Calculated properties

According to r²SCAN ΔSCF on r²SCAN+rVV10 geometries, a Cl atom (bonded to 3 W of the surface) of reacted SiMe3Cl (split into C3H9Si (on O) and Cl (on W)) on O(2×1)/W(110) with threefold-hollow adsorption at θ_O = 0.5 (adsorbed at a surface density of 0.88 × 10¹⁴ per cm²) (remark: not checked against measurements; other products may be lower) has a core-level Cl 2p3/2 binding-energy shift (relative to Cl bonded to Si in gaseous SiMe3Cl, after adding the adsorbate-free surface's work function) of -1.04 eV, an initial-state part of the Cl 2p3/2 shift (relative to Cl bonded to Si in gaseous SiMe3Cl, after adding the adsorbate-free surface's work function) of 2.14 eV and a final-state (screening) part of the Cl 2p3/2 shift (relative to Cl bonded to Si in gaseous SiMe3Cl, after adding the adsorbate-free surface's work function) of -3.18 eV.